Computed values

With rev-vdW-DF2, we obtain for N in place of one Si atom 3.1 Å below the Si-terminated PtSi(011) surface (axes b < a < c, N relaxes off the site) (remark: this method missed its lab check on pure metals; a host atom moved far off its site; metastable, as the impurity lies lower away from the site) a substitutional incorporation energy (N source: gaseous NH3 minus 3/2 H2, Si sink: crystalline Si) of 3.43 eV. With RPBE on r²SCAN geometries, we obtain for substitutional K on the W site in amorphous WN (averaged over sites) (remark: not checked against measurements; a learned potential made the glass) an E_f of the substitutional defect relative to bulk K and bulk W of 2.45 eV.